DFT results

Crystal; Symmetry; Method; Result
NiInO3; Pnma; r²SCAN+U; "Bader partial charge averaged over Ni sites 1.45 e; Bader partial charge averaged over In sites 1.99 e; Bader partial charge averaged over O sites -1.14 e"
AcPtH2; R-3m; r²SCAN; "Im ε_inter at ħω = 3 eV 1.1; Im ε_inter at ħω = 5 eV 4.1"